RPBE//rev-vdW-DF2 run on elementary step C2H2* → CHC* + H* on the Al/Cu-terminated η2-CuAl(001) surface, with cell axes ordered b < c < a finished: activation energy from the adsorbed reactant = 1.80 eV, apparent activation barrier, referenced to the gas-phase reactant = 0.22 eV
HSE06 on r2SCAN geometries run on InGaZnO4 in the R3m structure with 11.1% Y occupancy of the Zn positions (dopant density 1.4×10²¹ cm⁻³), crystal with Ga and Zn in separate layers, periodic array of neutral dopants, at the undoped r2SCAN lattice, no spin-orbit coupling (remark: not checked against measurements) finished: dopant-induced VB edge shift (host-core reference) = -0.167 eV, band-unfolding weight of the VBM state = 74 %, VBM weight on Y = 0.5 %, doping-induced conduction band edge shift (aligned at the host cores) = -0.133 eV, fraction of spectral weight preserved at the conduction band edge = 97 %, Y contribution to the conduction band minimum = 1.2 %
r2SCAN+rVV10 run on orthorhombic antipolar Hf0.5Zr0.5O2 (space group No. 61, Pbca) containing lanthanum on 6.25% and tungsten on 3.12% of its cation sites, stress-free, one quasi-random Zr15Hf14La2WO64 cell (remark: not checked against measurements) finished: pseudocubic short-axis length = 5.052 Å, intermediate axis length of the pseudocubic unit cell = 5.104 Å, longest pseudocubic lattice constant = 5.263 Å
r2SCAN+rVV10 run on Na-B co-doped wurtzite ZnO with 8.33% Na and 8.33% B on the cation sites, stress-free, one quasi-random Zn40Na4B4O48 cell finished: mean BEC of Zn perpendicular to c = 2.05 e, mean Z*_zz of Zn (z ∥ c) = 2.11 e, mean BEC of Na perpendicular to c = 1.01 e, mean Z*_zz of Na (z ∥ c) = 1.05 e, mean BEC of B perpendicular to c = 2.17 e, mean Z*_zz of B (z ∥ c) = 2.60 e
PBEsol on rescaled r2SCAN geometries run on OsSi (Pm-3m), freestanding nanowire (growth direction [100], diameter 1.15 nm), 24 atoms per repeat, as Os12Si12 (remark: this method missed its lab check on elements' work functions; run without spin, though it may be magnetic) finished: work function Φ = 4.87 eV
LDA on r2SCAN+rVV10 geometries run on wurtzite Al0.67Sc0.33N(0001) film sandwiched between two Pt(111) electrodes under short-circuit boundary conditions, 8 cation planes thick, ordered alloy with zigzag chains of the rarer cation, fcc Pt strained to fit the film, single domain, with 1/3 F added for each outermost cation at its top interface, polarized toward the top interface (remark: not checked against measurements) finished: out-of-plane electric field E_film (negative if opposed to the polarization P) = -4.2 MV/cm
r2SCAN on r2SCAN+rVV10 geometries run on SiN:H (Si-rich, amorphous, H content 13 at.%, model Si52N56H16), reaction Si-Si + H2 → Si-H + H-Si of one molecule with one Si-Si bond, at one 2.26 Å bond picked for a low transition state, with the attacked Si bonded to 3 N and 1 Si, and the leaving Si to 3 N and 1 Si at angles of 96°, 109° and 122° to the bond (remark: the same calculation in r2SCAN+rVV10 missed its lab check on reaction energies; the glass is a bond-switching model) finished: net reaction energy E_rxn (reference: molecule in vacuum and empty glass matrix, negative values favorable) = -0.08 eV
PBEsol ΔSCF on r2SCAN+rVV10 geometries run on Si(100)-(2×1), with one F on each dimer atom, O atom (in C6H15O3Si; bonded to C and Si; one of 3 alike) of reacted Si(OEt)4 (split into C6H15FO3Si (with F from the slab, with no bond to the surface) and C2H5O (on Si)), coverage 0.85 per nm² (remark: its lab check passed, but had no case like this; other products may be lower) finished: O 1s binding energy (referenced to the vacuum level of the adsorbate-free surface, calibrated to one measured line) = 537.69 eV